At the B3LYP-D4/C-PCM with no outer waters level, the triply charged cation [Fe(C6H19N4)(OH)(H2O)2]³⁺ in water (distorted octahedral, sextet, ligand bound by 3 amine N, protonated at amine N; ligand, in any protonation state: triethylenetetramine) shows a shortest amine N–Fe bond of 2.170 Å, a d_max(Fe–N_amine) of 2.213 Å, a Fe–OH bond length of 1.870 Å, a shortest iron–water bond length of 2.121 Å and a longest Fe–OH2 bond length of 2.128 Å.